Simulation summary

* SrCuOsO5 (space group C2/c, No. 15): r2SCAN magnetic moment on the copper atom -0.12 Bohr magnetons, magnetic moment on the osmium atom 0.49 Bohr magnetons
* KMgPu2Cl8 (space group P2/m, No. 10): r2SCAN+rVV10 magnetic moment on the plutonium atom 5.10 Bohr magnetons
* CeBrCl2 (space group P21/m, No. 11): r2SCAN+U magnetic moment on the cerium atom 0.99 Bohr magnetons
* Sr2CdTcO6 (space group P-1, No. 2): r2SCAN magnetic moment on the technetium atom 0.53 Bohr magnetons
* BaSr6Mg (space group Amm2, No. 38): r2SCAN magnetic moment on the barium atom -0.07 Bohr magnetons, magnetic moment on the magnesium atom -0.04 Bohr magnetons
* Zr3CuZn3 (space group Imm2, No. 44): r2SCAN magnetic moment on the copper atom 0.05 Bohr magnetons
* ScHf2Al3 (space group Imma, No. 74): r2SCAN magnetic moment on the scandium atom 0.27 Bohr magnetons
* Ti4FeCo5 (space group P4/mmm, No. 123): r2SCAN magnetic moment on the iron atom 3.16 Bohr magnetons
* RbCuMnSe2S (space group P21/m): r2SCAN magnetic moment on the copper atom -0.10 Bohr magnetons, magnetic moment on the manganese atom 3.40 Bohr magnetons, magnetic moment on the sulfur atom -0.08 Bohr magnetons
* Na3AmCl6 (space group R3, No. 146): r2SCAN+rVV10 magnetic moment on the americium atom 5.73 Bohr magnetons
* HfMn6Ga2Sn4 (space group P6/mmm, No. 191): r2SCAN magnetic moment on the hafnium atom -0.41 Bohr magnetons, magnetic moment on the manganese atom 3.61 Bohr magnetons, magnetic moment on the gallium atom -0.12 Bohr magnetons
* TlCdPuTe3 (space group Cmcm, No. 63): r2SCAN+rVV10 magnetic moment on the plutonium atom 4.99 Bohr magnetons
* Fe2CuGa (space group I4/mmm, No. 139): r2SCAN magnetic moment on the iron atom 2.71 Bohr magnetons, magnetic moment on the gallium atom -0.10 Bohr magnetons
* FePd2Pt3 (space group Cmmm, No. 65): r2SCAN magnetic moment on the iron atom 3.51 Bohr magnetons
* CeSbOSe2 (space group P21/m, No. 11): r2SCAN magnetic moment on the cerium atom 0.82 Bohr magnetons
* K3Ag2PuBr9 (space group C2/m, No. 12): r2SCAN+U magnetic moment on the silver atom -0.11 Bohr magnetons, magnetic moment on the plutonium atom 4.49 Bohr magnetons
* Mn2Pd5Au (space group Pbam, No. 55): r2SCAN magnetic moment on the manganese atom 4.19 Bohr magnetons, magnetic moment on the gold atom 0.06 Bohr magnetons
* Rb2Pu2F7 (space group Cmmm, No. 65): r2SCAN magnetic moment on the plutonium atom 4.81 Bohr magnetons
* PuZrF7 (space group P21, No. 4): r2SCAN magnetic moment on the plutonium atom 4.38 Bohr magnetons
* KHgPdF6 (space group C2, No. 5): r2SCAN magnetic moment on the palladium atom 0.62 Bohr magnetons
* Ba2RhPt (space group R3m, No. 160): r2SCAN+rVV10 magnetic moment on the rhodium atom 0.05 Bohr magnetons
* Nb2Fe3Pt4 (space group C2/m, No. 12): r2SCAN magnetic moment on the niobium atom -0.42 Bohr magnetons
* Mn6RuPt (space group P4/mmm): r2SCAN magnetic moment on the ruthenium atom 0.20 Bohr magnetons, magnetic moment on the platinum atom 0.13 Bohr magnetons
* Cs2TlF6 (space group Fm-3m, No. 225): r2SCAN magnetic moment on the thallium atom 0.11 Bohr magnetons, magnetic moment on the fluorine atom 0.15 Bohr magnetons